First-principles data

A Ga atom (bonded to 5 O at 1.86 to 2.06 Å) in InGaZnO4 quenched into the amorphous state at 3 K ps⁻¹ (defect-free, quenched sample 7) was studied in LAK on r2SCAN geometries (remark: such values missed their lab check; a learned potential made the glass), where its quadrupole coupling C_Q of ⁷¹Ga equals -10.5 MHz.
Within HSE06 on r2SCAN geometries, a Ga atom (bonded to 5 O; 3.86 Å from the defect) at an O vacancy holding two H (charge +2; as one H on metal and a hydroxyl; the missing O was bonded to 2 In, 1 Ga and 1 Zn; nearest metals Zn at 2.0 Å, Ga at 2.1 Å, In at 2.5 Å, In at 2.9 Å and Ga at 3.2 Å) in amorphous InGaZnO_x (In/Ga/Zn molar ratio 1/2/1) (remark: such values missed their lab check; a learned potential made the glass) is found to have a quadrupole coupling C_Q of ⁷¹Ga of -12.6 MHz.
Within HSE06 on r2SCAN geometries, a Ga atom (bonded to 4 O; 3.15 Å from the defect) at an O vacancy holding one H (charge +1; as H on metal; the missing O was bonded to 3 In; nearest metals In at 2.0 Å, In at 2.1 Å, In at 2.5 Å, Ga at 3.2 Å and In at 3.5 Å) in a-InGaO (In:Ga = 1:1) (remark: such values missed their lab check; a learned potential made the glass) is found to have a quadrupole coupling C_Q of ⁷¹Ga of 18.9 MHz.
A Ga atom (bonded to 4 O; 3.88 Å from the defect) at an O vacancy (charge 0; the missing O was bonded to 3 Ga; nearest metals Ga at 1.3 Å, Ga at 1.7 Å, Ga at 2.4 Å, Ga at 3.3 Å and Ga at 3.7 Å) in Ga2O3 (amorphous) was studied in HSE06 on r2SCAN geometries (remark: such values missed their lab check; a learned potential made the glass), where its quadrupole coupling C_Q of ⁷¹Ga equals 22.0 MHz.
A Ga atom (bonded to 4 O; 2.48 Å from the defect) at an O vacancy holding two H (charge 0; as two H on metals; the missing O was bonded to 1 In, 1 Ga and 2 Zn; nearest metals Ga at 1.8 Å, Zn at 1.8 Å, Zn at 2.5 Å, In at 2.9 Å and Zn at 3.5 Å) in amorphous In-Ga-Zn oxide (In:Ga:Zn = 1:3:6) was studied in HSE06 on r2SCAN geometries (remark: such values missed their lab check; a learned potential made the glass; includes a lasting rearrangement of the glass; the sign means little, as η is near 1), where its quadrupole coupling C_Q of ⁷¹Ga equals -17.7 MHz.